Crystal & Space group & System & Theory & Result \\
\hline
CrCl2F & Immm & - & r²SCAN+rVV10 & cell volume per atom 18.7 Å3/atom \\
MoV3O6 & R3 & - & r²SCAN+U+rVV10 & ρ 5.44 g/cm³; E_hull (compound itself excluded from the hull) 14 meV/atom \\
AgHgSbSe2 & P21/m & (010) surface & r²SCAN+rVV10 & valence band maximum below the vacuum level 5.17 eV \\
Ti2CaO4 & Cmcm & - & DFT (PBEsol) & net magnetic moment μ 0.00 μB/atom \\
half-Heusler ZnLiAs & - & - & r2SCAN meta-GGA & shear modulus G 47 GPa; E-modulus 112 GPa \\
Sn3PbTe4 & Pm-3m & - & r²SCAN+rVV10 & ρ 6.88 g/cm³; E_hull (compound itself excluded from the hull) 5 meV/atom; crystal binding energy relative to isolated atoms 3.27 eV per atom \\
Ni2CoSc4 & I4/mmm & - & r2SCAN meta-GGA & E_f -0.35 eV per atom \\
TiV3O9 & C2/m & - & r²SCAN+U & K0 139 GPa \\
MnZn4Te4Se(132) & I-4 & - & r2SCAN meta-GGA & surface formation energy 0.34 J/m^2 \\
FeCuPb2Sr2O6 & Pnc2 & - & r²SCAN+U & ρ 7.17 g/cm³; E_hull (compound itself excluded from the hull) 5 meV/atom \\
CoPd & P4/mmm & - & r2SCAN meta-GGA & ρ 10.46 g/cm³; E_hull (compound itself excluded from the hull) 78 meV/atom; crystal binding energy relative to isolated atoms 4.35 eV per atom; D(EF) 0.71 per eV per atom \\
TaBa2O4 & I4/mmm & - & r2SCAN meta-GGA & logarithmic moment ω_log of the Eliashberg spectral function at the r2SCAN level 24.0 meV; intrinsic London penetration depth calculated with r²SCAN 68 nm; r2SCAN superconducting coherence length in the clean limit 2584 nm; r2SCAN product λ⟨ω²⟩ of EPC constant and mean square phonon frequency 467 meV² \\
Ta3GaSi & Cmmm & - & r2SCAN meta-GGA & shear modulus G 127 GPa; E-modulus 318 GPa \\
Mn3Co2O8 & Pmn21 & - & r²SCAN+U & K0 165 GPa \\
HgAg2SiSe4 & I-4 & - & HSE06 hybrid DFT & E_f -0.37 eV per atom \\
Mg4TeSe2S & P-4m2 & - & r2SCAN meta-GGA & shear modulus G 17 GPa; E-modulus 45 GPa \\